Calculated properties

According to the study of adsorption in HSE06+D4 (starting from r2SCAN's structures), a (100)-oriented surface of orthorhombic MgSiN$_{2}$ has an energy change on oxygen adsorption using the HSE06 hybrid functional with Grimme's D4 dispersion of 1.40 eV, an energy change on sulfur adsorption using the HSE06 hybrid functional with Grimme's D4 dispersion of -0.67 eV and a HSE06-D4 adsorption energy of O relative to that of S of 2.073 eV. According to the study of adsorption in HSE06+D4 (starting from r2SCAN's structures), a (100)-oriented surface of delta′-Ti$_{2}$N has an energy change on oxygen adsorption using the HSE06 hybrid functional with Grimme's D4 dispersion of -3.26 eV. According to the study of adsorption in HSE06+D4 (starting from r2SCAN's structures), a (31-2)-oriented surface of Hf$_{3}$Sc$_{2}$N$_{4}$ in C2/m has an energy change on oxygen adsorption using the HSE06 hybrid functional with Grimme's D4 dispersion of -3.138 eV. According to the study of adsorption in HSE06+D4 (starting from r2SCAN's structures), a (012)-oriented surface of BeSiAsP in I2$_{1}$2$_{1}$2$_{1}$ has an energy change on oxygen adsorption using the HSE06 hybrid functional with Grimme's D4 dispersion of -0.12 eV. According to the study of adsorption in HSE06+D4 (starting from r2SCAN+rVV10's structures), a (011)-oriented surface of Ga$_{2}$SrTe$_{2}$Se$_{2}$ in Cccm has an energy change on oxygen adsorption using the HSE06 hybrid functional with Grimme's D4 dispersion of 1.29 eV, an energy change on sulfur adsorption using the HSE06 hybrid functional with Grimme's D4 dispersion of -0.21 eV and a HSE06-D4 adsorption energy of O relative to that of S of 1.506 eV. According to the study of adsorption in HSE06+D4 (starting from r2SCAN's structures), the (110) surface of V4W3 in I4/mmm has an energy change on oxygen adsorption using the HSE06 hybrid functional with Grimme's D4 dispersion of -2.612 eV. According to the study of adsorption in HSE06+D4 (starting from r2SCAN's structures), a (211)-oriented surface of MoYB$_{4}$ in Pbam has an energy change on oxygen adsorption using the HSE06 hybrid functional with Grimme's D4 dispersion of -2.47 eV, an energy change on sulfur adsorption using the HSE06 hybrid functional with Grimme's D4 dispersion of -3.07 eV and a HSE06-D4 adsorption energy of O relative to that of S of 0.599 eV. According to the study of adsorption in HSE06+D4 (starting from r2SCAN+rVV10's structures), the (110) surface of B20 RuGe in P213 has an energy change on oxygen adsorption using the HSE06 hybrid functional with Grimme's D4 dispersion of -0.02 eV, an energy change on sulfur adsorption using the HSE06 hybrid functional with Grimme's D4 dispersion of -2.45 eV and a HSE06-D4 adsorption energy of O relative to that of S of 2.431 eV. According to the study of adsorption in HSE06+D4 (starting from r2SCAN+rVV10's structures), a (100)-oriented surface of CdHg$_{3}$Te$_{4}$ in P-43m has an energy change on oxygen adsorption using the HSE06 hybrid functional with Grimme's D4 dispersion of 2.21 eV, an energy change on sulfur adsorption using the HSE06 hybrid functional with Grimme's D4 dispersion of 0.63 eV and a HSE06-D4 adsorption energy of O relative to that of S of 1.58 eV. According to the study of adsorption in HSE06+D4 (starting from r2SCAN's structures), the (110) surface of TiNiCu in I4mm has an energy change on oxygen adsorption using the HSE06 hybrid functional with Grimme's D4 dispersion of -1.08 eV, an energy change on nitrogen adsorption using the HSE06 hybrid functional with Grimme's D4 dispersion of -1.35 eV and a HSE06-D4 adsorption energy of N relative to that of O of -0.27 eV. According to the study of adsorption in HSE06+D4 (starting from r2SCAN's structures), a (112)-oriented surface of V$_{3}$B$_{4}$ in Immm has an energy change on oxygen adsorption using the HSE06 hybrid functional with Grimme's D4 dispersion of -1.41 eV. At the the study of adsorption in HSE06+D4 (starting from r2SCAN+rVV10's structures) level, a (010)-oriented surface of Al$_{2}$MgSiN$_{4}$ in Pmn2$_{1}$ shows an energy change on oxygen adsorption using the HSE06 hybrid functional with Grimme's D4 dispersion of 1.52 eV, an energy change on sulfur adsorption using the HSE06 hybrid functional with Grimme's D4 dispersion of -0.73 eV and a HSE06-D4 adsorption energy of O relative to that of S of 2.242 eV.